HSE06 hybrid DFT predicts that C on B's site next to O on N's site in BN (space group F-43m) has a complex binding energy for E_F at the VBM (energy cost of separating the pair) of -1.57 eV, a complex binding energy for E_F at midgap (energy cost of separating the pair) of -0.53 eV and a complex binding energy for neutral pair from neutral constituents (energy cost of separating the pair) of 3.12 eV.
PBE0 predicts that the F–Ga complex (F_i–Ga_Zr) in monoclinic zirconia (space group P2_1/c) (remark: the host may rearrange around F_i(0); F_i can rearrange into a lower defect) has a complex binding energy for (Ga_Zr–F_i)^0 formed from Ga_Zr^0 + F_i^0 (energy cost of separating the pair) of 2.22 eV.
PBE0 predicts that the Sc–O complex (ScAl–ON) in AlN (aluminum nitride) has a complex binding energy for (O_N–Sc_Al)^+1 formed from O_N^+1 + Sc_Al^0 (energy cost of separating the pair) of 0.34 eV, a complex binding energy for (O_N–Sc_Al)^0 formed from O_N^0 + Sc_Al^0 (energy cost of separating the pair) of 0.84 eV and a complex binding energy for (O_N–Sc_Al)^-1 formed from O_N^-1 + Sc_Al^0 (energy cost of separating the pair) of 0.66 eV.
HSE06 hybrid DFT predicts that the vacancy–Al complex (VZn–AlZn) in monoclinic InGaZnO4 (IGZO) (space group P2/m) (alloy in an ordered configuration) has a complex binding energy for (Al_Zn–V_Zn)^-1 formed from Al_Zn^+1 + V_Zn^-2 (energy cost of separating the pair) of 0.92 eV.
PBE0 predicts that the vacancy–Mg complex (VAl–MgAl) in θ-alumina (remark: Mg_Al–v_Al(-4) may not be converged; Mg_Al–v_Al can rearrange into a lower defect; v_Al(-3) may not be converged) has a complex binding energy for (Mg_Al–V_Al)^-4 formed from Mg_Al^-1 + V_Al^-3 (energy cost of separating the pair) of -0.91 eV.
HSE06 hybrid DFT predicts that the Y–Al complex (YHf–AlHf) in ferroelectric orthorhombic hafnium oxide has a complex binding energy for E_F at midgap (energy cost of separating the pair) of -0.01 eV, a complex binding energy for E_F at the CBM (energy cost of separating the pair) of -0.01 eV and a complex binding energy for neutral pair from neutral constituents (energy cost of separating the pair) of 1.34 eV.
r2SCAN meta-GGA gives the Cl–Al complex (ClO–AlZn) in ZnO (zinc oxide) a complex binding energy for (Al_Zn–Cl_O)^+2 formed from Al_Zn^+1 + Cl_O^+1 (energy cost of separating the pair) of -0.93 eV.
HSE06 hybrid DFT predicts that the Y–W complex (YHf–WHf) in monoclinic HfZrO4 (HZO) (space group Pc) (alloy in an ordered configuration) (remark: some electrons of W_Hf–Y_Hf(-4) may be the host's own; some electrons of W_Hf(-3) may be the host's own) has a complex binding energy for (W_Hf–Y_Hf)^-4 formed from W_Hf^-3 + Y_Hf^-1 (energy cost of separating the pair) of -0.23 eV.